## Ba4SeS3 (space group Pm-3m)
PBE results
crystal density: 4.405 g/cc
mean nearest-neighbour distance: 3.244 Å
a-axis lattice constant: 6.488 Å
mean interatomic distance between sulfur and its 6 nearest neighbouring atoms: 3.244 Å
mean interatomic distance between selenium and its 6 nearest neighbouring atoms: 3.244 Å

## Ge4Si (space group C2/m, monoclinic), As substitutional on Ge (site 4 of 4), site fraction 1/24
PBE results
remark: doubtful
substitution energy: 0.42 eV

## O4WZn (001) (space group P2/c, monoclinic), film 5.0 angstroms in thickness
HSE06@PBE results
calculated E_g (direct): 5.736 eV

## AlO4Ta (100) (space group C2/m, monoclinic), film 17.4 angstroms in thickness
PBEsol results
calculated VBM–CBM gap: 3.70 eV

## CuTe2Br, sheet
PBE results
mean nearest-neighbour distance: 2.520 Å
thickness between the outermost atoms: 3.080 Å
cell length b: 8.275 Å
mean interatomic distance between bromine and its 2 nearest neighbouring atoms: 2.471 Å

## Cu (space group Fm-3m), (001) surface, 7.1 Å film
PBEsol results
vacuum work function: 4.61 eV
experiment: work function = 4.6 eV (single crystal, (001) face)

## PbSiGe2 (space group R3m), (11-20) surface, 4.2 Å film
RPBE results
conduction band minimum below the vacuum level: 4.20 eV

## Fe4STe7 (space group R3, rhombohedral)
PBEsol results
remark: doubtful: it includes the strain energy of another functional's geometry
formation energy referenced to the Pa-3 phases of FeTe2 and FeS2: 68.91 meV atom⁻¹